As3Pt10Te17 in P-1, no. 2 was studied in r2SCAN, where its modulus of rigidity equals 29 GPa and its Young's modulus E equals 73 GPa.
BiKNa11Nb3O16 in C2, no. 5 was studied in r2SCAN, where its modulus of rigidity equals 38 GPa and its Young's modulus E equals 96 GPa.
Zr4Tc7Ge6 in Im-3m was studied in r2SCAN, where its modulus of rigidity equals 68 GPa and its Young's modulus E equals 182 GPa.
copper selenate (CuSeO4) in P-1, no. 2 was studied in r2SCAN, where its modulus of rigidity equals 25 GPa and its Young's modulus E equals 62 GPa.